First-principles data

## Ag2SbTe in Amm2
r²SCAN results
mean Bader effective charge QB of Ag: 0.07 e
mean Bader effective charge QB of Sb: 0.08 e
mean Bader effective charge QB of Te: -0.21 e

## Cs2NaPuCl6 in I4/m
r²SCAN+U results
mean Bader effective charge QB of Cs: 0.89 e
mean Bader effective charge QB of Na: 0.89 e
mean Bader effective charge QB of Pu: 2.05 e
mean Bader effective charge QB of Cl: -0.79 e

## Sr2Cu(BO3)2 in P21/c
r²SCAN results
mean Bader effective charge QB of Sr: 1.65 e
mean Bader effective charge QB of Cu: 1.15 e
mean Bader effective charge QB of B: 2.40 e
mean Bader effective charge QB of O: -1.54 e

## MgCuAu6 intermetallic in P4/mmm
r²SCAN results
mean Bader effective charge QB of Mg: 1.65 e
mean Bader effective charge QB of Cu: 0.40 e
mean Bader effective charge QB of Au: -0.34 e